Crystal	System	Functional	Remark	¹⁷O NMR quadrupolar coupling parameter C_Q [MHz]
amorphous InGaZnO4 (a-InGaZnO4)	O atom (bonded to 1 Ga and 2 Zn at 1.86 to 2.06 Å), defect-free quenched configuration #4	r2SCAN with semicore states	such values missed their lab check; a learned potential made the glass	3.31